DFT results

Within r2SCAN meta-GGA, La6Zn5Ga (Cmmm) is found to have a plasma frequency of 3.49 eV, a rms Fermi velocity of 3.43 ×10⁵ m/s, a resistivity times mean free path of 15.9 ×10⁻¹⁶ Ω m², a lowest plasma frequency of 3.34 eV, a highest plasma frequency of 3.68 eV and a resistivity times mean free path along best axis of 15.3 ×10⁻¹⁶ Ω m².
Within r2SCAN+rVV10, C24H32N2O4 (P-1) is found to have a distance to the next valence band of 0.00 eV.
Within r2SCAN+rVV10, RbPa₂Se₅ (Immm) is found to have a calculated band gap of 0.00 eV.
Ta₂FeAl₃ (P6₃/mmc) was studied in r2SCAN meta-GGA, where its nearest neighbours (Fe–Al) equals 2.49 Å and its nearest neighbours (Ta–Al) equals 2.92 Å.
Pt₃CuB (C2/m) was studied in r2SCAN meta-GGA, where its width of hyperbolic range equals 0.00 eV and its mean interband ε2 from 800 to 2500 nm equals 42.
Within r2SCAN meta-GGA, BaGa4O7 (P63/m) is found to have a shear modulus of 70.5 GPa, a Young's modulus of 183 GPa, a Poisson ratio of 0.30, a density of 5.73 g/cm³, a hydrostatic bulk modulus of 150 GPa and a universal anisotropy index of 0.15.
Within r2SCAN+rVV10, KLa₂CuS₄ (Cmcm) is found to have a mean Bader basin volume (K) of 21.5 Å³, a mean Bader basin volume (La) of 20.9 Å³, a mean Bader basin volume (Cu) of 14.4 Å³ and a mean Bader basin volume (S) of 31.6 Å³.
Sr₄PbCeO₈ (P2/m) was studied in r2SCAN meta-GGA, where its energy above hull equals 3 meV/atom, its cohesive energy equals 5.42 eV/atom, its density equals 6.11 g/cm³ and its formation energy with spin-orbit coupling equals -2.785 eV/atom.
CsTl₄Cl₅ (Immm) was studied in r2SCAN+rVV10, where its formation energy equals -1.39 eV per atom.
Within r2SCAN meta-GGA, ZrV₆Ge₆ (P6/mmm) is found to have a shear modulus of 116 GPa, a Young's modulus of 280 GPa, a Poisson ratio of 0.21, a density of 7.13 g/cm³, a hydrostatic bulk modulus of 162 GPa and a universal anisotropy index of 0.00.
Within HSE06 hybrid DFT, Mg₃₀NiCoO₃₂ (P4/mmm) is found to have a calculated band gap of 4.73 eV.
Within r2SCAN meta-GGA, ZrP₅ (P2₁/m) is found to have a net magnetic moment of 0.00 μB per atom.
Within r2SCAN meta-GGA, YScMg₄Zn₂ (P-4m2) is found to have a mean Bader charge (Y) of 1.18 e, a mean Bader charge (Sc) of 1.15 e, a mean Bader charge (Mg) of 0.66 e and a mean Bader charge (Zn) of -2.47 e.
TaFeCo₂ (P4/mmm) was studied in r2SCAN with spin–orbit coupling, where its magnetic anisotropy constant equals -1.24 MJ/m³, its magnetic anisotropy energy equals -0.13 meV per magnetic atom and its spin magnetisation equals 0.68 T.
Within r2SCAN+U, Ag₂FeNpO₆ (C2/m) is found to have a mean Bader basin volume (Ag) of 16.6 Å³, a mean Bader basin volume (Fe) of 7.5 Å³, a mean Bader basin volume (Np) of 12.9 Å³ and a mean Bader basin volume (O) of 11.6 Å³.
Cu3Mo2O8(OH)2 (P-1) was studied in r2SCAN meta-GGA, where its bulk modulus equals 40 GPa.